First-principles data

## Tl2HSBr (space group P21/m), (100) surface, 6.0 Å film
PBEsol results
E_vac − E_VBM: 4.9 eV

## TlMgKSiTe₄ (space group I222), Te-site P (PTe), 1 in 16
PBEsol results
calculated largest gap near E_F: 1.240 eV
calculated occupied-unoccupied gap: 0.030 eV

## Ca5Al4 (space group C2/m), neutral Ca vacancy (7-fold site), 36-atom cell, Al-rich
r2SCAN+rVV10 results
remark: doubtful: it includes the strain energy of another functional's geometry
ΔE_f: 2.2 eV

## GaIn₄P₂As₃ (space group C2)
r2SCAN results
mean atomic volume: 26 Å³ per atom

## NiTaSi(112̄0) (space group R3̄m), 3.9 Å film
PBEsol results
surface energy per unit area: 2.2 J/m^2

## NbTa₃S₈ (space group R3̄m)
rVV10 results
E_form: -1.1 eV atom⁻¹

## YZnGa3 (space group I4mm), (100) surface, 12.5 Å film
PET-OMAD-S (machine-learned potential) results
surface energy per unit area: 0.8 J/m^2

## TaW2SnS8 (space group Cm), sheet, 2 layers
r2SCAN+D3(BJ) results
energy of cleavage: 0.4 J/m^2